[r2SCAN meta-GGA] tetragonal EuRu2P2 (I4/mmm): unscreened intraband plasma energy = 3.65 eV, minimum unscreened plasma energy over polarizations = 3.57 eV, first (lowest) plasmon energy = 18.60 eV, solar-weighted absorptance of an optically thick sample = 51 %, daylight transmittance of a 10 nm film = 33 %, spectral width of the indefinite-permittivity range = 0.00 eV
[r2SCAN meta-GGA] Ca2Pd (P-62m): unscreened intraband plasma energy = 2.74 eV, first (lowest) plasmon energy = 9.16 eV, quasi-static Q_LSPR (−ε_1/ε_2) at 633 nm = 0.74, solar-weighted absorptance of an optically thick sample = 38 %, daylight transmittance of a 10 nm film = 45 %, spectral width of the indefinite-permittivity range = 0.00 eV
[r2SCAN meta-GGA] tetragonal Cu2NiAl (P4/mmm): unscreened intraband plasma energy = 6.57 eV, minimum unscreened plasma energy over polarizations = 5.52 eV, first (lowest) plasmon energy = 18.02 eV, quasi-static Q_LSPR (−ε_1/ε_2) at 633 nm = 0.39, solar-weighted absorptance of an optically thick sample = 34 %, daylight transmittance of a 10 nm film = 32 %
[r2SCAN meta-GGA] cubic Nb6RuPt (Pm-3): unscreened intraband plasma energy = 3.79 eV, first (lowest) plasmon energy = 22.00 eV, quasi-static Q_LSPR (−ε_1/ε_2) at 633 nm = 0.23, solar-weighted absorptance of an optically thick sample = 32 %, daylight transmittance of a 10 nm film = 11 %, average interband contribution to Im(ε) in the 800–2500 nm range = 69